## Si₄C₃Ge(110) slab in Pmc2₁, slab thickness = 8.6 Å
LDA results
remark: doubtful: it includes the strain energy of another functional's geometry
surface energy per unit area: 1.68 J/m^2